Calculated properties

We ran r2SCAN on NiPt in Pm and found that its volume is 13.3 Å³/atom.

When ordered Rb$_{0.5}$K$_{0.5}$GaO$_2$ in I-4, no. 82 is calculated with HSE06, the volume is 15.9 Å³/atom.